Crystal & Symmetry & System & Functional & Remark & A$_{iso}$(²⁵Mg) [MHz] & b(²⁵Mg) = (A∥ − a)/2 [MHz] \\
\hline
MgO & Fm-3m & Li on Mg's site next to a vacancy of Mg, charge -1, spin 1, about C2v symmetry, nucleus: Mg with 6 O at 2.03 to 2.15 Å, 2.1 Å from the atom with the most spin, mean of 2 alike & HSE06 hybrid DFT & the isotropic part lacks core polarization & 1.26 & -0.14 \\
beta-Ga$_2$O$_3$ & No. 12 & Mg-Fe pair (Mg$_{\mathrm{Ga}}$–Fe$_{\mathrm{Ga}}$), charge 0, spin 2, on the Ga site with 6 O at a mean 2.00 Å and the Ga site with 6 O at a mean 2.00 Å, about C1 symmetry, nucleus: Mg with 6 O at 1.99 to 2.16 Å, part of the defect, 3.05 Å from the atom with the most spin & DD-PBE0 on HSE06 geometries & the isotropic part lacks core polarization & -0.58 & -0.20 \\
α-Al2O3 & R-3c & Mg on Al's site next to Mg on Al's site, charge +1, spin 3/2, about C1 symmetry, nucleus: Mg with 6 O at 1.90 to 2.28 Å, part of the defect, 2.01 Å from the atom with the most spin & DD-PBE0 on HSE06 geometries & the ground state is unsure; the isotropic part lacks core polarization & 1.54 & 0.16 \\
4H-SiC & - & Mg-Al pair (Mg$_{\mathrm{Si}}$–Al$_{\mathrm{Si}}$), 4H polytype, charge -1, spin 1, on the hexagonal site of Si and the quasi-cubic site of Si, about Cs symmetry, nucleus: Mg with 4 C at 2.06 to 2.15 Å, part of the defect, 2.13 Å from the atom with the most spin & DD-PBE0 on HSE06 geometries & the isotropic part lacks core polarization & 4.84 & 1.66 \\
InGaZnO4 & P2/m & Li on Zn's site next to Mg on Zn's site, Ga and Zn ordered in rows, charge +1, spin 1, about Cs symmetry, nucleus: Mg with 5 O at 1.97 to 2.17 Å, part of the defect, 4.11 Å from the atom with the most spin & PBEsol on HSE06 geometries & the isotropic part lacks core polarization & 0.12 & -0.05 \\
cubic BN & - & vacancy-Mg pair (V$_{\mathrm{N}}$–Mg$_{\mathrm{B}}$), charge +1, spin 1/2, about C3v symmetry, nucleus: Mg with 3 N at 1.91 Å, part of the defect, 2.48 Å from the atom with the most spin & PBEsol on HSE06 geometries & the isotropic part lacks core polarization & -38.3 & -4.74 \\
α-quartz SiO$_2$ & No. 154 & Mg-Mg pair (Mg$_{\mathrm{Si}}$–Mg$_{\mathrm{Si}}$), charge -1, spin 1/2, about C1 symmetry, nucleus: Mg with 4 O at 1.83 to 2.25 Å, part of the defect, 2.25 Å from the atom with the most spin & r2SCAN on HSE06 geometries & the isotropic part lacks core polarization & 1.73 & -0.25 \\
rutile (TiO$_2$) & - & vacancy-Mg pair (V$_{\mathrm{O}}$–Mg$_{\mathrm{Ti}}$), charge +1, spin 1/2, about C1 symmetry, nucleus: Mg with 5 O at 1.95 to 2.02 Å, part of the defect, 2.0 Å from the atom with the most spin & PBEsol on HSE06 geometries & this charge is never the stable one; the isotropic part lacks core polarization & 2.73 & -0.20 \\
zinc blende GaP & - & Mg-Mg pair (Mg$_{\mathrm{Ga}}$–Mg$_{\mathrm{Ga}}$), charge -1, spin 1/2, about C2v symmetry, nucleus: Mg with 4 P at 2.45 to 2.49 Å, part of the defect, 2.49 Å from the atom with the most spin, mean of 2 alike & r2SCAN on HSE06 geometries & probably depends on the cell's size; the isotropic part lacks core polarization & 1.33 & -0.82 \\
beta-Si$_3$N$_4$ & No. 176 & Si-Mg pair (Si$_{\mathrm{N}}$–Mg$_{\mathrm{Si}}$), charge 0, spin 1/2, on the N site with 3 Si at a mean 1.73 Å, about Cs symmetry, nucleus: Mg with 3 N at 2.12 to 2.18 Å and 1 Si at 2.45 Å, part of the defect, 2.53 Å from the atom with the most spin & HSE06 hybrid DFT & the isotropic part lacks core polarization & 4.11 & -3.41 \\
α-GaN & - & Mg-As pair (Mg$_{\mathrm{Ga}}$–As$_{\mathrm{N}}$), charge 0, spin 1/2, about C3v symmetry, nucleus: Mg with 4 N at 1.99 to 2.46 Å and 1 As at 2.52 Å, part of the defect, 2.52 Å from the atom with the most spin & r2SCAN on HSE06 geometries & the isotropic part lacks core polarization & 4.38 & -1.52 \\
bixbyite In$_2$O$_3$ & No. 206 & Sn-Mg pair (Sn$_{\mathrm{In}}$–Mg$_{\mathrm{In}}$), charge +1, spin 1/2, on the In site with 6 O at a mean 2.18 Å and the In site with 6 O at a mean 2.19 Å, about C1 symmetry, nucleus: Mg with 6 O at 2.09 to 2.24 Å, part of the defect, 2.09 Å from the atom with the most spin & HSE06 hybrid DFT & the isotropic part lacks core polarization & 3.95 & -0.24 \\
wurtzite AlN & - & Zn-Mg pair (Zn$_{\mathrm{Al}}$–Mg$_{\mathrm{Al}}$), charge 0, spin 1, about Cs symmetry, nucleus: Mg with 4 N at 2.00 to 2.06 Å, part of the defect, 2.06 Å from the atom with the most spin & DD-PBE0 on HSE06 geometries & the isotropic part lacks core polarization & 2.39 & -0.52 \\
monoclinic ZrO$_2$ & No. 14 & Mg-Hf pair (Mg$_{\mathrm{Zr}}$–Hf$_{\mathrm{Zr}}$), charge -1, spin 1/2, about C1 symmetry, nucleus: Mg with 6 O at 2.02 to 2.24 Å, part of the defect, 2.18 Å from the atom with the most spin & r2SCAN on HSE06 geometries & this charge is never the stable one; the isotropic part lacks core polarization & 1.98 & -0.20 \\